DFT results

transition-state theory on HSE06-D3(BJ)//r2SCAN+rVV10 gives GaCl3 adsorbed on a full inhibitor layer of aniline (bound by aniline + OH* → C6H6N* + H2O; 4.2 per nm²), less one molecule per cell, on a-HfO₂ (6.7 OH/nm²) (simulation cell cross-section 1.19 nm²) (remark: not checked against measurements; one patch of a glass that a learned potential made; with estimated vibrations) an Arrhenius E_des for intact molecular desorption at 250 °C of 1.22 eV, a log10 of the first-order rate constant for molecular desorption in s⁻¹ at 150 °C of 3.3, a log10 of the first-order rate constant for molecular desorption in s⁻¹ at 250 °C of 6.1 and a log10 of the first-order rate constant for molecular desorption in s⁻¹ at 350 °C of 8.0.
transition-state theory on r2SCAN+rVV10 gives the reaction [C5H7N2]* + Ru(tmm)(CO)3 → [C5H7N2]Ru(tmm)(CO)2* + CO (Ru(tmm)(CO)3 = tricarbonyl(trimethylenemethane)ruthenium) at a full inhibitor layer of 1,3-dimethylimidazol-2-ylidene (bound by IMe → C5H7N2* + ½ H2; 3.4 per nm²), less one molecule per cell, on pristine TiN(100) (1.78 nm² periodic slab, gas held at 10 Pa) (remark: not checked against measurements; from a constrained structure, not a true saddle; the final products' energy is unknown; with estimated vibrations) a common logarithm of the net per-site reaction rate in s⁻¹ at 150 °C, competition from other reactions ignored of -38.3, a common logarithm of the net per-site reaction rate in s⁻¹ at 250 °C, competition from other reactions ignored of -31.4 and a common logarithm of the net per-site reaction rate in s⁻¹ at 350 °C, competition from other reactions ignored of -26.7.